{"formula": "separation of gas-phase V(OH) into neutral V and OH fragments", "xc": "CCSD(T)//ωB97X-D3(BJ)", "remark": "not checked against measurements; a ground state's spin is unsure", "dissociation energy at 0 K [eV]": 4.36}